First-principles data

Calculations on gas-phase H2 activation by Pt(CH2CHCH2)2 through oxidative addition to yield PtH2(CH2CHCH2)2 with CCSD(T)//ωB97X-D3(BJ) (remark: the same calculation in ωB97M-V missed its lab check on transition metals' reaction enthalpies) yield an enthalpy change of the reaction at 298 K of 29.8 kJ mol⁻¹.
Calculations on Sb on Se's site in zinc-blende ZnSe (F-43m) with HSE06 hybrid DFT (remark: not checked against measurements) yield an emission linewidth at room temperature for electron capture by the 0 charge state of 0.35 eV.
With binary-encounter-Bethe (BEB) theory on Hartree-Fock orbitals with an ωB97M-V threshold, we obtain for gaseous Mo(dmae)2 (name: bis(2-dimethylaminoethoxo)molybdenum) (remark: not checked against measurements; Hartree-Fock's electronic state may differ from DFT's; a ground state's spin is unsure) a Maxwellian EII rate coefficient at kT_e = 2 eV of 1.6e-15 m³/s, a Maxwellian EII rate coefficient at kT_e = 3 eV of 8.7e-15 m³/s, a Maxwellian EII rate coefficient at kT_e = 5 eV of 4.6e-14 m³/s and a Maxwellian EII rate coefficient at kT_e = 10 eV of 2.3e-13 m³/s.
Calculations on ZrTi2Ga4 (I4/mmm) (relaxed using the r2SCAN functional) with r²SCAN + Boltzmann transport with a constant mean free path (remark: this method missed its lab check; so anisotropic that a polycrystal's value can lie far from the mean) yield a single-band carrier concentration at 295 K from the absolute value of the mean RH of 2.48 ×10²² cm⁻³ and a μ_Hall/ℓ (T = 295 K, MFP ℓ in nm) of 1.88 cm²/(V s).
With HSE06 hybrid DFT, we obtain for the H_i–H_i pair in alpha-Al2O3 (R-3c) (charge +1, spin 1/2, about C1 symmetry, nucleus: O with 4 Al at 1.87 to 2.01 Å and 1 H at 1.94 Å, 1.94 Å from the atom with the most spin) (remark: this charge is never the stable one) a Fermi contact hyperfine coupling a_iso of ¹⁷O of -32.9 MHz, an axial component of the ¹⁷O hyperfine tensor, (A∥ − A_iso)/2 of -10.2 MHz, a ¹⁷O nuclear quadrupole coupling e²Qq/h of 2.17 MHz, an EFG asymmetry parameter η of 0.52, a Voronoi atomic spin population ρ of 0.056 electrons and a PAW-sphere s spin population of the atom of 0.004 electrons.
With rev-vdW-DF2//r²SCAN+rVV10, we obtain for atomic N adsorbed on α-cristobalite SiO2(101) with 2.4 OSiMe3 and 2.4 OH per nm² (coverage 0.61 per nm², reacted: CH3N (with CH3 from the surface, on Si)) (remark: not checked against measurements; one of several forms of this termination; other products may be lower) a reactive adsorption energy from the gas (negative if exothermic) of -3.91 eV.
Calculations on cubic zinc-blende GaN with 4.17% of the cations substituted by Mg and 4.17% by Hf (zero external stress, random alloy modelled by one Ga44Mg2Hf2N48 SQS) with DFT (PBEsol) (remark: not checked against measurements) yield a cell length a of 4.525 Å.
Calculations on Mo (Im-3m) (tensile axis ∥ [210], all other σij = 0) with r2SCAN meta-GGA yield a transverse strain along [001] at 13.4% tensile strain of -2.3 %, a transverse strain along [001] at 15% tensile strain of -2.7 % and a transverse strain along [001] at 17.5% tensile strain of -3.3 %.
Calculations on anion dissociation (GaF2(OH)⁻ → GaF(OH) + F⁻, gas phase) with ωB97M-V//ωB97X-D3(BJ) (remark: not checked against measurements) yield a ΔE of dissociation at 0 K of 3.23 eV.
Calculations on Ca on Ti's site in rutile TiO2 (P42/mnm) with r²SCAN with HSE06 band edges (remark: the host's gap is unsure; the carriers probably lie mostly on the host's atoms) yield a (2-/0) charge transition level above the VBM of 0.12 eV and a (2-/0) charge transition level below the CBM of 3.26 eV.
With rev-vdW-DF2, we obtain for gaseous AlC6H16NO, the monomer of Al2(C2H6NO)2(Et)4 (C2H6NO has SMILES NCC[O-]) (from the crystal with space group P21/c, 2 formula units per primitive cell) a dipole moment of 4.69 D and a lowest vibrational frequency in the harmonic approximation of 39 1/cm.
With CCSD(T)//ωB97X-D3(BJ), we obtain for the gas-phase ion-pair formation e⁻ + SeCl(NHMe) → SeCl⁻ + NHMe⁺ (rearranged) + e⁻ (remark: not checked against measurements) a 0 K thermochemical threshold energy of 6.04 eV.
Calculations on Pd_Si in 4H-SiC (P6_3mc) (4H phase, 1×10²⁰ defects/cm³ on Si h sites, -1 charge state, spin moment 3 μB each, excluding scattering by free carriers) with HSE06 (partly with r²SCAN force constants) + T-matrix and Boltzmann transport (remark: the same calculation in r2SCAN missed its lab check on dopants that give free carriers; the defect's scattering is probably a little low; leaves out scattering by the defect's spin or reorientation; from a small supercell, whose images affect the defect strongly) yield an average inverse phonon lifetime due to defects at 2 THz of 1.2 ns⁻¹, an average inverse phonon lifetime due to defects at 3 THz of 19 ns⁻¹, an average inverse phonon lifetime due to defects at 4 THz of 690 ns⁻¹, an average inverse phonon lifetime due to defects at 6 THz of 62 ns⁻¹, an average inverse phonon lifetime due to defects at 8 THz of 72 ns⁻¹ and an average inverse phonon lifetime due to defects at 12 THz of 98 ns⁻¹.
Calculations on Ge diffusion along the Σ7 (321)[-111] symmetric tilt grain boundary in fcc Au with r2SCAN meta-GGA (remark: this method missed its lab check) yield a migration energy of the Ge–vacancy pair on Au sites along [-111] of 0.44 eV and a migration energy of the Ge–vacancy pair on Au sites along [1-45] of 0.44 eV.
With r²SCAN-D4//ωB97X-D3(BJ), we obtain for the gas-phase dissociative electron attachment e⁻ + Rh(acac)3 → Rh(acac)2⁻ + acac (acac: acetylacetonato) (remark: not checked against measurements) a 0 K thermochemical threshold energy of 1.69 eV.
Calculations on a Zn atom (bonded to 4 O; 2.95 Å from the defect) at interstitial H (charge -1; as a hydroxyl; nearest metals Zn at 2.6 Å, In at 2.7 Å, In at 2.8 Å, Zn at 2.9 Å and Zn at 2.9 Å) in amorphous ternary oxide containing indium and zinc in a mole ratio of 1 to 3 with HSE06 on r²SCAN geometries (remark: such values missed their lab check; a learned potential made the glass; it may ionize in a larger cell; metals trap two of the electrons, and in HSE06 such forms are almost never as stable as charge +1) yield a C_Q (e²qQ/h) of ⁶⁷Zn of -29.7 MHz.
Calculations on the etch step (*Si)2SiBr2 + Br(g) → (*Si)SiBr3 + *Si• (Br• breaking the Si-Si back bond; once the site has reacted with 1 HBr) on Si(111) whose top-layer Si atoms each carry one H (1.15 nm² surface cell) with r²SCAN+rVV10 (remark: without the halogen atom's spin-orbit coupling) yield a ΔZPE of adsorption before reaction of 0.01 eV.
Calculations on the Σ3 [1-10] (33-2)_1/(-1 -1 14)_2 asymmetric tilt boundary in a bcc Ta bicrystal with RPBE (remark: not checked against measurements) yield a W_sep of 4.22 J m⁻².
With PBEsol ΔSCF on r²SCAN geometries, we obtain for As_B in cubic BAs (charge 0, atom: As with 3 B at 2.05 Å and 1 As at 2.40 Å, bonded to the defect's own As) (remark: such values missed their lab check; less sure, as charge may have moved towards the hole) an As 3d core-level binding energy shift from the defect-free crystal of 0.02 eV.
With HSE06-D3//r²SCAN+rVV10, we obtain for AlCl3 adsorbed on hydroxylated monoclinic ZrO2(-111), with 2.3 terminal OH, 2.3 bridging OH and 2.3 H2O per nm² (coverage 0.75 per nm², intact) (remark: not checked against measurements; distant slab atoms move, so it may depend on the cell's size; a bond of the surface opens) an Ead referenced to 0.5 Al2Cl6 of -3.02 eV.
With LAK on r²SCAN geometries, we obtain for an O atom (bonded to 3 In and 1 Zn; 3.93 Å from the defect) at interstitial H (charge -1; as a hydroxyl; nearest metals In at 2.6 Å, In at 2.7 Å, In at 3.0 Å, Zn at 3.0 Å and In at 3.2 Å) in a-InGaZnO (In:Ga:Zn = 4:2:3) (remark: such values missed their lab check; a learned potential made the glass; metals trap two of the electrons, and in HSE06 such forms are almost never as stable as charge +1; the sign means little, as η is near 1) a C_Q(¹⁷O) of -1.90 MHz.
With harmonic transition-state theory on optB88-vdW//rev-vdW-DF2, we obtain for the reaction CCCC* → CCC* + C* on Al-terminated θ-CuAl2(001) (remark: the same calculation in rev-vdW-DF2 missed its lab check on barriers; a much lower path may exist) a log10 k_fwd (s⁻¹) at 200 °C of -0.8, a log10 k_fwd (s⁻¹) at 300 °C of 1.6 and a log10 k_fwd (s⁻¹) at 400 °C of 3.3.
With r2SCAN meta-GGA, we obtain for an O atom (bonded to 2 In, 1 Ga and 1 Zn at 1.89 to 2.37 Å) in a-InGaZnO (In:Ga:Zn = 4:1:1) (defect-free, melt-quenched sample 2) (remark: such values missed their lab check; a learned potential made the glass) a C_Q(¹⁷O) of 1.00 MHz and an EFG asymmetry parameter η of 0.86.
Calculations on free-standing defect-free H-phase WSe2 monolayer with one Co adatom, at 6% biaxial tensile strain with RPBE on r²SCAN+rVV10 geometries (remark: not checked against measurements; may not be converged; assumes that the spin changes freely) yield a ΔE‡ for passage through the sheet from the most stable site of 1.06 eV.
With LAK on r²SCAN geometries, we obtain for a Zn atom (bonded to 4 O and 1 H; to 4 O without the defect; 1.86 Å from the defect) at an O vacancy holding one H (charge -1; as H on metal; the missing O was bonded to 4 Zn; nearest metals Zn at 1.8 Å, Zn at 1.9 Å, Zn at 2.1 Å, Zn at 2.7 Å and Zn at 3.1 Å) in amorphous ternary oxide containing indium and zinc in a mole ratio of 1 to 5 (remark: such values missed their lab check; a learned potential made the glass; it may ionize in a larger cell; metals trap two of the electrons, and in HSE06 such forms are almost never as stable as charge +1) a C_Q (e²qQ/h) of ⁶⁷Zn of 6.8 MHz.
Calculations on polar orthorhombic (Pca21) HfO2 with Sr on 6.25% of the cation sites and compensating vacancies on 3.12% of the O sites (stress-free, one quasi-random Hf30Sr2O62 cell, uniform polarization reversal with oxygen crossing the cation planes, through Pbcm) with HSE06 on r²SCAN+rVV10 geometries (remark: not checked against measurements) yield a ferroelectric switching barrier of 165.3 meV per formula unit.
Calculations on the reaction NH3* → NH2* + H* on Ir(211) with harmonic transition-state theory on optB88-vdW//rev-vdW-DF2 (remark: the same calculation in rev-vdW-DF2 missed its lab check on barriers) yield a log10 k_fwd (s⁻¹) at 200 °C of 3.8, a log10 k_fwd (s⁻¹) at 300 °C of 5.3, a log10 k_fwd (s⁻¹) at 400 °C of 6.4, a log10 kb (s⁻¹ per site, unit coverages) at 300 °C of 0.0 and a reactive sticking coefficient at 300 °C (log10) of 0.0.
Calculations on a Si atom (bonded to 3 O at 1.62 to 1.66 Å and 1 Si at 2.55 Å; 1.4 Å from the defect's centre; 5.1 Å into the amorphous SiO2 from the interface) at an O vacancy (charge 0; 3.8 Å into the amorphous SiO2 from the interface) in a stack of SiO2-on-silicon system with (111) substrate orientation with PBEsol ΔSCF on HSE06 geometries (remark: atoms' shifts narrowly missed their lab check; one small model of the interface; the frozen core made Si's shifts 12% too large in test molecules; includes this model's interface dipole) yield a Si 2p core-level shift relative to the mean binding energy inside defect-free Si of 3.11 eV, a Si 2p core-level shift in the initial-state approximation, relative to the average for atoms inside the silicon in the absence of the defect of 1.48 eV and a Si 2p final-state shift, referenced to the mean peak position in the interior of the pristine Si of 1.63 eV.
Calculations on an O atom (neighbours Zn at 1.91 Å (which has 4 O), In at 2.02 Å (6 O), In at 2.03 Å (6 O)) in a-InGaZnO (In:Ga:Zn = 3:1:1) (defect-free quenched configuration #1, spectral broadening 1 eV, measured ZnO peak used as the energy calibration standard) with r²SCAN with half a core hole (remark: not checked against measurements; a learned potential made the glass) yield an O K-edge absorption cross section at the 1st of 4 peaks of 0.96 Mb, an O K-edge XAS peak cross-section (peak 2 of 4) of 0.85 Mb, a σ_peak (O K-edge XAS, peak 3 of 4) of 0.70 Mb and an O K-edge XAS peak cross-section (peak 4 of 4) of 0.48 Mb.
With r²SCAN on HSE06 geometries, we obtain for N_O in InGaZnO4 (P2/m) (Ga and Zn ordered in rows, charge 0, spin 1/2, on the O site with 2 Ga and 2 Zn at a mean 2.03 Å, about Cs symmetry, nucleus: O with 1 Zn at 2.00 Å and 3 In at 2.15 to 2.16 Å, 2.93 Å from the atom with the most spin) (remark: in a test radical the isotropic part was over 25% off the all-electron value) a Fermi contact hyperfine coupling a_iso of ¹⁷O of -9.56 MHz and an axial component of the ¹⁷O hyperfine tensor, (A∥ − A_iso)/2 of -4.72 MHz.
Calculations on the dissociation step *CNH → *NH + *C on the (10-15) facet of Ru with harmonic transition-state theory on rev-vdW-DF2 (remark: this method missed its lab check on barriers) yield a log10 k_fwd (s⁻¹) at 200 °C of 1.8, a log10 k_fwd (s⁻¹) at 300 °C of 3.8, a log10 k_fwd (s⁻¹) at 400 °C of 5.2 and a log10 kb (s⁻¹ per site, unit coverages) at 300 °C of 3.5.
Calculations on the gas-phase dissociative electron attachment e⁻ + Ti(MeCp)Br3 → TiBr3 + MeCp⁻ with r²SCAN-D4//ωB97X-D3(BJ) (remark: not checked against measurements) yield a 0 K thermochemical threshold energy of 1.72 eV.